r²SCAN+rVV10 predicts that the band of the umbrella of CH3 bonded to N (4 modes per cell) at the reacting site after the step O-H* + SiMe2(NMe2)2 → O-SiMe(NMe2)2* + CH4 on α-cristobalite SiO2(101) with 4.9 single silanols per nm² (1.6 nm² cell) (remark: such values missed their lab check in r2SCAN+rVV10; the product may have lower forms) has a lowest harmonic frequency in the band of 1433 cm-1 and a harmonic vibrational frequency of the band's highest mode of 1468 cm-1. CCSD(T)//ωB97X-D3(BJ) predicts that the electron-attachment-induced cleavage of vapor-phase PF₂Br into neutral PF₂ and the atomic bromine anion (remark: not checked against measurements) has a 0 K thermochemical threshold energy of -0.33 eV. ωB97X-D3(BJ) gives gaseous SnH2(NH3) (name: amminedihydridotin) a centre-to-ligand Sn–H distance of 1.771 Å, a tin–nitrogen distance of 2.388 Å, a ∠H–Sn–H of 92 deg and a H–Sn–N angle of 84 deg. PBEsol (partly with r²SCAN force constants) + T-matrix and Boltzmann transport gives interstitial Na in 3C-SiC in F-43m (charge +1, no free-carrier scattering) (remark: the same calculation in r2SCAN missed its lab check on dopants that give free carriers; the defect's scattering is probably a little low; may not be converged in the phonon mesh) a κph (T = 300 K, n_def = 1 × 10¹⁷ cm⁻³) of 482 W/(m·K), a κ_lat(300 K) at a defect concentration of 1×10¹⁸ cm⁻³ of 475 W/(m·K), a phonon thermal conductivity at 300 K and a defect density of 1 × 10¹⁹ cm⁻³ of 419 W/(m·K), a phonon thermal conductivity at 300 K and a defect density of 1 × 10²⁰ cm⁻³ of 254 W/(m·K) and a κ_lat(300 K) at a defect concentration of 1×10²¹ cm⁻³ of 116 W/(m·K). optB88-vdW//rev-vdW-DF2 gives an adlayer of SiF on Si-terminated CoSi2(111) (1.12 nm² cell) (remark: not checked against measurements; the surface itself rearranges; at best metastable in rev-vdW-DF2) an adlayer energy of formation normalized per adsorbate, 13.5 adsorbates per nm², reference gases HF, SiH₄ and H₂ of -1.07 eV. harmonic transition-state theory on rev-vdW-DF2 predicts that the elementary step Al(C₂H₅)₃Cl(ads) + Cu(ads) → Al(C₂H₅)₂Cl(ads) + Cu(C₂H₅)(ads) on θ-CuAl₂(001) with Al termination (remark: this method missed its lab check on barriers; the path may rise further; only an estimate, as no saddle converged) has a log10 kb (s⁻¹ per site, unit coverages) at 300 °C of 4.8. rev-vdW-DF2 gives BBB/Rh(211) (remark: the surface itself rearranges; some starts fell apart, so it may be short-lived) a Bader net charge Q_ads of 0.68 e, an adsorption-induced work function change at a coverage of one adsorbate per 1.07 nm² of -0.23 eV and a highest adsorbate normal-mode frequency (harmonic approximation) of 851 cm-1. PBE0-D3(BJ) predicts that gaseous Cu(hfac)2(NH3) (hfac: hexafluoroacetylacetonato) has a shortest Cu-O bond in the coordination sphere of the central atom of 1.935 Å, a d_max(Cu-O), center to ligand of 2.195 Å, a coordination bond length Cu-N, central atom to ligand of 2.015 Å, an IAO charge on the central Cu of 1.31 e and a q_Bader(Cu), central atom of 1.28 e. r²SCAN ΔSCF on r²SCAN+rVV10 geometries gives an N atom (bonded to 2 C and Zr, and to Mo of the surface; one of 3 alike) of intact adsorbed Zr(NMe2)4 on bare Mo(110) (coverage 0.89 per nm²) (remark: its lab check passed, but had no case like this) a N 1s core-level binding energy relative to EF (calibrated against one experimental peak) of 398.65 eV. CCSD(T)//ωB97X-D3(BJ) gives the gas-phase dissociative ionization e⁻ + GeEtCl → GeEt + Cl⁺ + 2 e⁻ (remark: not checked against measurements) a 0 K thermochemical threshold energy of 17.03 eV. r²SCAN+rVV10 predicts that Zn_Ga defect in a free-standing GaSe monolayer (remark: not checked against measurements) has a formation energy when neutral (from hcp Zn and solid Ga) of 0.94 eV. r²SCAN-D4/SMD//B3LYP-D4 predicts that the aqueous reaction with reactants H₂O and GeH₂(OH)(SnH₃) and products GeH₂(OH)₂ and SnH₄ (undissociated species, c = 1 mol/L, pure H2O as implicit solvent only) (remark: checked against only a few measurements) has a ΔrG(25 °C) of -7.0 kJ mol⁻¹. PBE0-D3(BJ) on r²SCAN+rVV10 geometries gives one H2 molecule in AlN glass (passing through a ring of 4 Al and 4 N at one periodic cell's bottleneck, centred 1.72 Å from the nearest atom of the undisturbed structure, closest contact 1.65 Å between H of the gas and N of the glass) (remark: not checked against measurements; a learned potential made the glass; for the intact gas, which may also react with the glass) an ETS − E_gas for permeation (TS: highest point of the easiest path through the glass, gas: free-gas reference state) of 2.69 eV and a migration energy Em (deepest site to the peak of the lowest-barrier path across the glass) of 2.20 eV. r2SCAN predicts that an O atom (bonded to 1 In and 2 Ga; 2.94 Å from the defect) at interstitial H (charge -1; as a hydroxyl; nearest metals Ga at 2.4 Å, Zn at 2.5 Å, Ga at 2.6 Å, Zn at 2.6 Å and Zn at 3.0 Å) in underdense amorphous InGaZnO₄ of density 5.24 g/cm³ (remark: not checked against measurements; a learned potential made the glass; metals trap two of the electrons, and in HSE06 such forms are almost never as stable as charge +1; includes a lasting rearrangement of the glass; without the cell's charged background, about 0.2 eV higher per unit of positive charge; with the core hole its sign may differ) has an initial-state O 1s core-level binding energy shift relative to the O average in the defect-free film of 0.24 eV and an initial-state chemical shift of the O 1s XPS binding energy from the same atom's defect-free value of 0.22 eV. RPBE ΔSCF on r²SCAN+rVV10 geometries predicts that an I atom (bonded to 3 Ir of the surface; accepting an H bond from O) of reacted HI (split into I (on Ir) and H (on O)) on Ir(111), with a quarter layer of O in fcc hollows (2×2) (coverage 0.98 per nm²) (remark: its lab check passed, but had no case like this; other products may be lower) has an I 3d5/2 core-level binding energy relative to EF (calibrated against one experimental peak) of 619.80 eV. PBEsol + Boltzmann transport with a constant mean free path predicts that Rh3Te4 in C2/m (r2SCAN structure, axes b < c < a) (remark: the same calculation in r2SCAN missed its lab check; a component's sign depends on the scattering that is assumed) has a direction-averaged ordinary low-field Hall coefficient RH at 295 K (negative for electrons) of 3.85 ×10⁻¹⁰ m³/C. RPBE//rev-vdW-DF2 predicts that the reaction N2H4* → 2 NH2* on Ru(0001) precovered with 1.3 PhEt per nm² (1.59 nm² cell, PhEt: ethylbenzene) (remark: any barrier to entering the layer is left out) has a transition-state energy relative to the gas-phase reactant of -0.05 eV. ωB97X-D3(BJ) predicts that gaseous IrI(CO)3⁺ (doublet, cation of: tricarbonyliodoiridium) has a maximum C–Ir–I valence angle of 153 deg. r²SCAN ΔSCF on r²SCAN+rVV10 geometries gives an N atom (bonded to 2 C and Si, and to Hf of the surface) of intact adsorbed SiMe3(NMe2) on bare m-HfO₂(1̄11) surface (surface coverage 0.76 nm⁻²) (remark: not checked against measurements) a XPS chemical shift of N 1s with respect to N bonded to 2 C and one Si in gaseous (dimethylamino)trimethylsilane of 0.64 eV, a ΔBE_initial(N 1s) vs. N bonded to 2 C and Si in SiMe3(NMe2)(g) of 2.01 eV and a N 1s final-state shift relative to N bonded to 2 C and Si in gas-phase DMATMS of -1.37 eV. harmonic transition-state theory on RPBE//rev-vdW-DF2 predicts that the dissociation of adsorbed CH₃NH into adsorbed CH₂NH and H on the Hf/N-terminated HfN(100) surface (remark: the program warned about an electronic state) has a base-10 logarithm of the forward reaction rate constant in s⁻¹ at 200 °C of 5.5, a base-10 logarithm of the forward reaction rate constant in s⁻¹ at 300 °C of 6.8, a base-10 logarithm of the forward reaction rate constant in s⁻¹ at 400 °C of 7.7 and a log10 kb (s⁻¹ per site, unit coverages) at 300 °C of 5.6. harmonic transition-state theory on RPBE//rev-vdW-DF2 gives the dissociation of adsorbed SiBr₃Cl into adsorbed SiBr₃ and adsorbed Cl on the Si-terminated (021) surface of C49-TiSi₂ (indexed with a < c < b) a log10 kb (s⁻¹ per site, unit coverages) at 300 °C of -1.0 and a log10 of the reactive sticking coefficient at 300 °C of -14.5. ωB97M-V//ωB97X-D3(BJ) gives the gas-phase dissociation WF6(PMe3)⁻ (in loosely held pieces) → WF6⁻ + PMe3 (remark: not checked against measurements) a 0 K dissociation energy of 0.30 eV. r²SCAN-D4/SMD//B3LYP-D4 predicts that the aqueous cleavage of the Si-N bond of Si(OSiH3)(NH2)2-NHSiH3 (a cluster model of silicon oxynitride) by HF with H3O⁺ (3 further explicit waters, etchant at 1 mol/L, its parts already together, associative path) (remark: this method missed its lab check; probably overstates the barrier, as another protonated group would leave first; ωB97M-V's Si-N barriers are far below those from measured etch rates) has a Gibbs free energy barrier at 25 °C (largest rise from the reactants or any preceding minimum) of 23.8 kJ mol⁻¹ and a log10(k_Eyring/s⁻¹) per bond at 25 °C with 1 mol/L pre-associated etchant of 8.6. LAK on r²SCAN geometries predicts that a Zn atom (bonded to 4 O; 2.51 Å from the defect) at interstitial H (charge +1; as a hydroxyl; nearest metals Zn at 2.5 Å, Zn at 2.7 Å, Zn at 2.8 Å, In at 2.9 Å and Ga at 3.6 Å) in a-InGaZnO (In:Ga:Zn = 4:2:3) (remark: such values missed their lab check; a learned potential made the glass) has a C_Q(⁶⁷Zn) of 26.1 MHz.